Computed values

| Formula | Space group | Functional | Maximum atomic magnetic moment μ_max [Bohr magnetons] | Magnetization [T] | Absolute value of the spin polarization at E_F [%] | Lowest energy among non-FM spin configurations, referenced to FM [meV per magnetic atom] |
|---|---|---|---|---|---|---|
| Y12Co6Si | Im-3 | DFT (r2SCAN) | 0.95 | 0.01 | 5 | 11 |
| tetragonal CrAl₃ | I4/mmm | DFT (r2SCAN) | 2.74 | 0.00 | 0.00 | -198 |